Calculated properties

compound	space group	system	theory	remark	result
InAs	F-43m, no. 216	Sc on In's site at the intrinsic stacking fault on (111), in the q = 0 charge state	r2SCAN (VASP)	-	QTAIM charge of Sc in the site adjacent to the fault plane 1.7 e; d_min(Sc–As) at the site closest to the fault plane 2.639 Å; off-center displacement of Sc at the site closest to the fault plane 0.02 Å; scandium Bader net charge away from the fault (bulk-like site) 1.7 e; smallest scandium–arsenic separation well away from the fault 2.637 Å; distance of the Sc atom from its ideal site in the bulk-like region far from the fault 0.00 Å
GaP	F-43m, no. 216	Sc on Ga's site at the intrinsic stacking fault on (111), in the q = 0 charge state	r2SCAN (VASP)	-	QTAIM charge of Sc in the site adjacent to the fault plane 1.7 e; d_min(Sc–P) at the site closest to the fault plane 2.520 Å; off-center displacement of Sc at the site closest to the fault plane 0.05 Å; scandium Bader net charge away from the fault (bulk-like site) 1.7 e; smallest scandium–phosphorus separation well away from the fault 2.515 Å; distance of the Sc atom from its ideal site in the bulk-like region far from the fault 0.01 Å
Al3Sc	Pm-3m, no. 221	Sc on Al's site at the antiphase boundary on (111), displacement vector 1/2[1-10]	r2SCAN (VASP)	-	QTAIM charge of Sc in the site adjacent to the fault plane 1.2 e; d_min(Sc–Al) at the site closest to the fault plane 2.851 Å; off-center displacement of Sc at the site closest to the fault plane 0.03 Å; scandium Bader net charge away from the fault (bulk-like site) 1.2 e; smallest scandium–aluminum separation well away from the fault 2.906 Å; distance of the Sc atom from its ideal site in the bulk-like region far from the fault 0.01 Å
Co	P63/mmc, no. 194	cleavage through a sheet of Sc on Co sites in the (0001) plane, Sc coverage 4.78 atoms nm⁻² or 1 per 4 primitive 1×1 cells, no net cell charge, cleavage through a 1.98 Å interlayer gap, Sc on the relaxed free surface after separation	DFT-PBEsol	-	Sc Bader charge 1.30 e; closest Sc-Co contact 2.585 Å; height h_Sc above the highest host surface atom 0.80 Å; Sc site moment, m(Sc) 0.24 μ_B
one Sc atom on a free-standing graphene membrane with a N-substituted one-ring nanopore (6 C atoms missing, 6 rim atoms replaced by N)	-	where the adatom comes to rest	r2SCAN+rVV10	-	net Bader charge of Sc 1.87 e; shortest scandium–nitrogen distance 2.16 Å
Al	Fm-3m, no. 225	cleavage through a sheet of Sc on Al sites in the (111) plane, scandium sheet concentration 3.63/nm², equivalent to 1 in every 4 primitive planar cells, neutral supercell, to be split at an interlayer distance of 2.30 Å, Sc in the still intact crystal	DFT-r2SCAN	-	Sc Bader charge 1.22 e; closest Sc-Al contact 2.82 Å; elongation along the sheet normal 0.16 Å
cubic Sc2O3	-	hydrogen at an interstitial site, charge -1, atom: Sc with 6 O at 2.07 to 2.26 Å and 1 H at 2.10 Å, 2.1 Å from the defect	DFT-r2SCAN	-	Sc Bader charge q (ground state) 2.06 e; defect-induced change in the Bader charge on scandium -0.01 e
SiC	F-43m, no. 216	Sc on Si's site at the intrinsic stacking fault on (111), in the q = -1 charge state	r2SCAN (VASP)	-	QTAIM charge of Sc in the site adjacent to the fault plane 1.7 e; d_min(Sc–C) at the site closest to the fault plane 2.111 Å; off-center displacement of Sc at the site closest to the fault plane 0.08 Å; scandium Bader net charge away from the fault (bulk-like site) 1.7 e; smallest scandium–carbon separation well away from the fault 2.103 Å; distance of the Sc atom from its ideal site in the bulk-like region far from the fault 0.01 Å
Cu	Fm-3m	Sc on Cu's site at the top of the slip by 1/6[11-2] on (111)	DFT-r2SCAN	-	QTAIM charge of Sc in the site adjacent to the fault plane 1.52 e; shortest interatomic distance from Sc at the site adjacent to the fault plane (closest site) 2.571 Å; scandium Bader net charge away from the fault (bulk-like site) 1.51 e; nearest-neighbor distance of Sc far from the fault 2.602 Å; defect relaxation volume away from the fault, in the bulk-like region 9.4 Å³
InP	F-43m, no. 216	Sc on In's site at the intrinsic stacking fault on (111), in the q = 0 charge state	r2SCAN (VASP)	-	QTAIM charge of Sc in the site adjacent to the fault plane 1.7 e; d_min(Sc–P) at the site closest to the fault plane 2.564 Å; off-center displacement of Sc at the site closest to the fault plane 0.02 Å; scandium Bader net charge away from the fault (bulk-like site) 1.7 e; smallest scandium–phosphorus separation well away from the fault 2.561 Å; distance of the Sc atom from its ideal site in the bulk-like region far from the fault 0.00 Å
Rh	Fm-3m	Sc on Rh's site at the coherent twin boundary on (111)	DFT-r2SCAN	-	QTAIM charge of Sc in the site adjacent to the fault plane 1.56 e; shortest interatomic distance from Sc at the site adjacent to the fault plane (closest site) 2.71 Å; scandium Bader net charge away from the fault (bulk-like site) 1.57 e; nearest-neighbor distance of Sc far from the fault 2.701 Å; defect relaxation volume away from the fault, in the bulk-like region 4.0 Å³
added Sc atom in a-Si3N4	-	q = +1, cell-to-cell mean	DFT-r2SCAN	a learned potential made the glass; the guest binds to a flaw of the glass in some cells	Bader charge of Sc at the start of migration 1.90 e; total spin moment at the initial state (IS) of the hop 0 μ_B; closest-atom distance from Sc at the starting site for migration 2.05 Å; lattice strain energy of the amorphous network before the migration jump 4.36 eV
InSb	F-43m, no. 216	Sc on In's site at the intrinsic stacking fault on (111), in the q = 0 charge state	r2SCAN (VASP)	-	QTAIM charge of Sc in the site adjacent to the fault plane 1.6 e; d_min(Sc–Sb) at the site closest to the fault plane 2.851 Å; off-center displacement of Sc at the site closest to the fault plane 0.03 Å; scandium Bader net charge away from the fault (bulk-like site) 1.6 e; smallest scandium–antimony separation well away from the fault 2.848 Å; distance of the Sc atom from its ideal site in the bulk-like region far from the fault 0.01 Å